Calculated properties

| compound | case | functional | remark | result |
|---|---|---|---|---|
| Si(001)-2x1:H | reaction SiHCl3(g) + H* → SiHCl2* + HCl(g) (exchange with a surface group; the two bonds swap partners) at a surface Si atom, periodic surface cell, 2.36 nm² | r2SCAN+rVV10 | - | difference in zero-point energy between the transition state and the adsorbed state -0.08 eV; change in the transition-state energy on including ZPE, versus separated reactants -0.06 eV; change in the pre-reaction adsorption energy on including ZPE 0.01 eV; change in the reaction energy on including ZPE, for separated reactants going to separated products -0.05 eV |
| α-cristobalite SiO2(101) with 4.9 Q3 silanols (single Si-OH) per nm² | reaction O-SiMe2(NMe2)* + H → O-SiMe(NMe2)* + CH4 (ligand's removal by a hydrogen atom; following O-H* + SiMe2(NMe2)2 → O-SiMe2(NMe2)* + HNMe2; the grafted Si is bonded to one O of the surface), periodic surface cell, 1.63 nm² | r2SCAN+rVV10 | - | difference in zero-point energy between the transition state and the adsorbed state 0.06 eV; change in the transition-state energy on including ZPE, versus separated reactants 0.09 eV; change in the pre-reaction adsorption energy on including ZPE 0.02 eV; change in the reaction energy on including ZPE, for separated reactants going to separated products 0.20 eV |
| otherwise clean, 2×1-reconstructed (001) face of silicon with rebonded steps of type SB | reaction CH3* + H* → CH4(g) (recombinative desorption) at two neighbouring rebonded atoms at a step's foot (Si-CH3 and Ge-H), periodic surface cell, 4.73 nm² | r2SCAN+rVV10 | its electronic state is in doubt; the steps were kept buckled, though a level form with spins is lower in some methods | change in activation barrier due to zero-point energy -0.11 eV |